* polar orthorhombic (Pca21) HfO2 with Co on 6.25% of the cation sites and compensating vacancies on 3.12% of the O sites, stress-free, one quasi-random Hf30Co2O62 cell, uniform polarization reversal with the polar and spacer layers swapping roles: HSE06 on r2SCAN+rVV10 geometries computed bandgap (at the transition state) 4.42 eV
* the gas-phase reaction Al(N(CH3)2)2(iPr-amd) → Al(CH3CH(CH2)NC(CH3)NCH(CH3)CH3)(N(CH3)2) + HN(CH3)2, iPr-amd: N,N'-diisopropylacetamidinate: ωB97M-V//PBE0-D3(BJ) (remark: not checked against measurements) enthalpy change for the reaction at 298 K 212.2 kJ mol⁻¹
* baddeleyite (zirconium(IV) oxide), Cr at an interstitial site (Cr_{i}): HSE06 hybrid DFT (remark: a lower state may be missing; less sure for a partly filled d or f shell; the host's gap may be too narrow; this method missed its lab check) trap level Et − Ev (4+/3+) 0.80 eV, trap depth Ec − Et (4+/3+) 4.47 eV, trap level Et − Ev (3+/2+) 2.24 eV, trap depth Ec − Et (3+/2+) 3.02 eV, trap level Et − Ev (2+/+) 3.79 eV, trap depth Ec − Et (2+/+) 1.48 eV
* InP (F-43m), in uniaxial strain normal to (100), lateral lattice held: RPBE true stress σ at a tensile strain of 36% 15.2 GPa, true stress σ at a tensile strain of 39% 15.1 GPa, true stress σ at a tensile strain of 42% 14.9 GPa, true stress σ at a tensile strain of 45% 14.6 GPa